DFT results

Ba2ZnInN in P21/m
functional: r²SCAN+rVV10
formation energy per atom: -0.51 eV atom⁻¹